Simulation summary

tetragonal zirconium orthogermanate(101) surface [I41/a, no. 88], 8.8 Å thick layer / HSE06 / calculated band gap: 5.1 eV
Rh4Bi3PS4 [R3] / LDA / calculated band gap: 0.5 eV